Simulation summary

Compound  Space group  System  Functional  Remark  Result  measured
HfZr3N2  Amm2  S substituting for N (next to 1 Hf and 5 Zr), 1 in 8  r2SCAN  -  DOS within ~0.4 eV of E_F 0.423 states/eV per atom  -
Zn₆Rh₃Ta₂Hf  Cmm2  -  HSE06  -  DOS within ~0.4 eV of E_F 0.334 states/eV per atom; E_mix (ref. TaRhZn₂ and HfRhZn₂, both P4mm) 11.16 meV/atom  -
BaGe6  P21/m  neutral B interstitial, 28-atom cell  r2SCAN  doubtful: the average over energy may be far from the value at the Fermi level itself, and can even change the other way  DOS within ~0.4 eV of E_F 0.304 states/eV per atom  -
Ti₅NbC₆  P-3m1  neutral C vacancy (site 2 of 3), 48-atom simulation cell  r2SCAN  -  DOS within ~0.4 eV of E_F 0.229 states/eV per atom  -
Sn₂AuNi₂  P3m1  neutral Ni antisite on the Au site, 30-atom simulation cell  HSEsol  -  DOS within ~0.4 eV of E_F 0.310 states/eV per atom  -
Ti₃Zr₂Si₄  P2₁/c  Ga substituting for Si (next to 1 Si, 5 Ti and 3 Zr), 1 out of 16  PBEsol  -  DOS within ~0.4 eV of E_F 0.645 states/eV per atom  -
ScAu4  C2/m  -  r²SCAN+rVV10  doubtful: the average over energy may be far from the value at the Fermi level itself, and can even change the other way  DOS within ~0.4 eV of E_F 0.261 states/eV per atom  -
Zr₄Hf₃N₇  C2/m  neutral Hf vacancy (site 2 of 2), 42-atom simulation cell  HSE12  -  DOS within ~0.4 eV of E_F 0.230 states/eV per atom  -
Zn₆ScY  P4/mmm  -  BLYP  -  DOS within ~0.4 eV of E_F 0.310 states/eV per atom  -
TiHfSe₄  P2/m  -  LDA  -  DOS within ~0.4 eV of E_F 0.292 states/eV per atom  -
Ca₅Sr₄Ba₄  I4/m  -  SOGGA  -  DOS within ~0.4 eV of E_F 1.573 states/eV per atom  -
CuY₂Mg₃  R-3m  -  SOGGA11  -  DOS within ~0.4 eV of E_F 0.962 states/eV per atom  -
Mo4Ge3Si5  P4mm  neutral Si vacancy (site 2 of 5), 48-atom cell  PBEsol  -  DOS within ~0.4 eV of E_F 0.285 states/eV per atom  -
NiPdGe  P4/nmm  Mg substituting for Pd, 1 out of 8  r²SCAN+rVV10  -  DOS within ~0.4 eV of E_F 0.369 states/eV per atom  -
strontium manganite  Pm-3m  -  r2SCAN  -  DOS within ~0.4 eV of E_F 0.202 states/eV per atom; spin polarization around the Fermi energy 14.47 %; largest local spin magnetic moment μ_spin 2.572 μB  ordered moment 2.6 μB (cubic perovskite, for Mn)
CoCu6  R-3m  -  PBEsol  -  DOS within ~0.4 eV of E_F 0.509 states/eV per atom; spin polarization around the Fermi energy -35.88 %; largest local spin magnetic moment μ_spin 1.542 μB  -